DFT results

According to HSE06-D3(BJ)//r2SCAN+rVV10, the etch step (*Ge)GeBr3 → *GeBr + GeBr2(g) (GeBr2 leaving) on Ge(111), with one H on each top Ge atom (1.25 nm² cell) (remark: its k-points omit Γ, so the gap may be too wide) has a computed band gap of the thin slab before the reaction step, including surface states of 1.82 eV, a highest occupied level of the slab relative to the vacuum level before reaction of -5.46 eV, a slab LUMO energy vs. vacuum before the reaction step of -3.64 eV, a computed band gap of the thin slab at the transition state, including surface states of 1.20 eV, a computed thin-slab band gap including surface states after the reaction step and removal of any gaseous product of 1.82 eV and a highest occupied eigenvalue of the reacted slab, referenced to the vacuum level, with no gas-phase products present of -5.16 eV.

At the HSE06-D3(BJ)//r2SCAN+rVV10 level, the etch step (*Si)3SiBr + HCl(g) → (*Si)2SiBrCl + *SiH (HCl breaking the Si-Si back bond) on Br/Si(111) at a coverage of one Br on every top-layer Si atom (1.15 nm² surface cell) (remark: its k-points omit Γ, so the gap may be too wide) shows a computed band gap of the thin slab before the reaction step, including surface states of 1.71 eV, a highest occupied level of the slab relative to the vacuum level before reaction of -6.01 eV, a slab LUMO energy vs. vacuum before the reaction step of -4.29 eV, a computed band gap of the thin slab at the transition state, including surface states of 1.64 eV and a computed bandgap of the thin slab with surface states in the adsorbed-product configuration of 1.77 eV.

At the r2SCAN+rVV10 level, the etch step *AlF + *O + HCl(g) → *AlF-Cl + *O-H (HCl splitting its H-Cl bond) on fluorinated α-Al2O3(1-102) with 8.2 terminal and 8.2 bridging F per nm² (at a site with one Al that starts bonded to O at 1.83, O at 1.85, O at 1.88, O at 1.94, O at 2.00 and F at 1.93 Å, 1.22 nm² cell) (remark: the surface is metastable, as it has a lower form) shows a computed band gap of the thin slab before the reaction step, including surface states of 6.23 eV.

At the HSE06-D3(BJ)//r2SCAN+rVV10 level, the reaction N-Si(SiCl3)Cl2* + NH2 → N-Si(SiCl3)Cl(NH2)* + Cl (ligand's substitution by a radical; following N-H* + Si2Cl6 → N-Si(SiCl3)Cl2* + HCl; the grafted Si is bonded to one NH of the surface; SiCl3 = trichlorosilyl) on NH2/NH-terminated β-Si3N4(0001) (6.0 and 6.0 nm⁻², respectively) (1.50 nm² supercell) shows a computed thin-slab band gap including surface states before the reaction of 4.24 eV, a highest occupied level of the slab relative to the vacuum level before the reaction of -5.58 eV, an energy of the slab's lowest unoccupied state relative to the vacuum level before reaction of -1.34 eV, a computed thin-slab band gap including surface states at the transition state of 2.26 eV, a computed thin-slab band gap including surface states after the reaction and removal of any gaseous product of 4.38 eV and an E_HOMO (slab, vs. vacuum, after reaction, any gas product removed) of -5.54 eV.

According to HSE06-D3(BJ)//r2SCAN+rVV10, the etch step (*Si)2SiCl2 → the surface without it + SiCl2(g) (SiCl2 leaving; once the site has reacted with 1 HCl) on chlorine-passivated Si0.5Ge0.5(100)-2×1 surface with a single Cl bonded to every dimer atom (at the Si that starts bonded to Cl at 2.06, Cl at 2.07, Si at 2.36 and Si at 2.38 Å, whose 2.36 Å bond breaks, whose 2.38 Å bond breaks, 1.22 nm² cell) (remark: includes the strain of a crowded layer; its k-points omit Γ, so the gap may be too wide; one random arrangement of the alloy; other bonds change too) has a computed thin-slab band gap including surface states after the reaction step and removal of any gaseous product of 1.07 eV, a highest occupied eigenvalue of the reacted slab, referenced to the vacuum level, with no gas-phase products present of -6.59 eV and a lowest unoccupied energy level of the slab relative to vacuum after the reaction step and removal of any gaseous product of -5.51 eV.

At the r2SCAN+rVV10 level, the etch step (*O)3Si(CH3) + HF(g) + HF(g) → (*O)2SiF(CH3) + *OH + HF(g) (HF breaking the Si-O back bond, with a second HF as the proton's relay) on α-cristobalite SiO2(101) surface with 4.9 Si-CH3 groups per nm² (1.63 nm² surface cell) shows a computed band gap of the thin slab before the reaction step, including surface states of 6.68 eV and a computed thin-slab band gap including surface states after the reaction step and removal of any gaseous product of 6.57 eV.

At the HSE06-D3(BJ)//r2SCAN+rVV10 level, the etch step *La + *OH + HF(g) → *La-F + H2O(g) (HF turning OH into H2O) on hydroxylated hexagonal La2O3(0001), with 10.0 OH per nm² (1.20 nm² surface cell) (remark: the saddle covers only a later part of the step; the surface has many forms, and lower ones may exist; the surface is metastable, as it has a lower form) shows a computed band gap of the thin slab at the transition state, including surface states of 4.59 eV.

At the HSE06-D3(BJ)//r2SCAN+rVV10 level, the etch step *Ga + *NH2 + HF(g) + HF(g) → *Ga-F + HF(g) + NH3(g) (HF turning NH2 into NH3, with a second HF as the proton's relay) on GaN(10-10), with one NH2 on each top Ga and one H on each top N (0.99 nm² cell) (remark: the saddle covers only a later part of the step; the saddle covers only part of the step) shows a computed band gap of the thin slab at the transition state, including surface states of 3.56 eV.

At the HSE06-D3(BJ)//r2SCAN+rVV10 level, the reaction NH2(g) + H* → NH3(g) (abstraction by a radical) at a surface N atom on hydrogen-covered AlN(000-1) (H atop 3 of 4 outermost atoms, 1.00 nm² lateral cell) (remark: its k-points omit Γ, so the gap may be too wide) shows a computed thin-slab band gap including surface states before the reaction of 4.06 eV, a highest occupied level of the slab relative to the vacuum level before the reaction of -4.77 eV, an energy of the slab's lowest unoccupied state relative to the vacuum level before reaction of -0.71 eV, a computed thin-slab band gap including surface states at the transition state of 1.32 eV, a computed thin-slab band gap including surface states after the reaction and removal of any gaseous product of 1.46 eV and an E_HOMO (slab, vs. vacuum, after reaction, any gas product removed) of -4.90 eV.